DFT results

orthorhombic Sb6O15S2 (space group Ccc2, no. 37) by r2SCAN => strongest infrared line 466 cm-1, strongest infrared line's intensity 1818 km/mol, total infrared intensity 22212 km/mol, highest polar longitudinal frequency 1209 cm-1
trigonal AlInCaF6 (space group P312, no. 149), conduction-band electrons by HSE06 + spin-orbit coupling => Seebeck coefficient at 300 K (doping 1e+18 per cm³) -584 μV/K, Seebeck coefficient at 300 K (doping 1e+19 per cm³) -387 μV/K, Seebeck coefficient at 300 K (doping 1e+20 per cm³) -198 μV/K, Seebeck coefficient at 300 K (doping 1e+21 per cm³) -59 μV/K